When K2Ba2SbBi (space group P4mm, no. 99) is calculated with DFT-PBEsol (remark: doubtful), the mean high-frequency relative permittivity is 7.245 and the direction-averaged n(0) is 2.692.
When Hg2SSe (space group I41/amd) is calculated with MACE-MPA-0 (machine-learned potential), the bulk modulus is 60 GPa.
We ran DFT-r2SCAN on Ti6NiAl (space group Pm-3) (-1% biaxial strain in the (001) plane) and found that its V/N is 15.5 A^3/atom.
We ran DFT-r2SCAN on Rb2CdGeSe4 (space group I-4, no. 82) and found that its effective mass of electrons is 0.33 m₀.
When Mn5Pt4Au (space group P4/mmm) is calculated with PET-OMat-S (machine-learned potential) (remark: not the ground state), the polycrystalline shear modulus in the Voigt-Reuss-Hill approximation is 57.60 GPa, the VRH-averaged elastic modulus E is 151.7 GPa, the C11 is 210.5 GPa, the C12 is 64.01 GPa, the C13 is 128.7 GPa and the C33 is 194.7 GPa.
We ran DFT-HSE06 on Pd2CuSn4 (space group R-3m, no. 166) ((11-20) biaxial strain, ε∥ = +3%, ε⊥ = 0) and found that its density of states within about 0.2 eV of the Fermi energy is 0.307 states/eV per atom, its strain energy per atom is 20.91 meV/atom and its average in-plane stress (tensile positive) is 4.956 GPa.
We ran MACE-MPA-0 (machine-learned potential) on In6Al2O (space group Fm-3m, no. 225) and found that its formation enthalpy is -0.06 eV/atom.
When InAl4NAs4 (space group Imm2, no. 44) is calculated with DFT (LDA), the computed electronic band gap is 0.22 eV.